First-principles data

| formula | symmetry | theory | theoretical least direct gap [eV] |
|---|---|---|---|
| EuPbF7 | P2_1, No. 4 | HSE06 | 5.04 |